Calculated properties

At the DFT (r2SCAN) level, RhV₂Sb₃ (R-3c, #167) shows a largest atomic moment of 2.05 μB, a magnetisation of 0.44 T, a size of the spin polarisation at Fermi level of 10 % and a lead of parallel spins over the best other order of 4 meV per magnetic atom.
At the DFT (r2SCAN) level, Nb5Se4 (I4/m) shows a density of 7.60 g/cm³, an energy above competing phases of 12 meV/atom, a cohesive energy of 5.50 eV/atom and a states at Fermi level of 0.53 per eV per atom.
According to DFT (PBE), YCs₂IO₆ (Fm-3m, #225) has a volume of 15.8 Å³ per atom.
According to RPBE against the same structure, CaBe2Ge2-type Ir₂YSi₂ (compare: structure) has an energy in RPBE above the lower structure in its try's report of 20 meV per atom.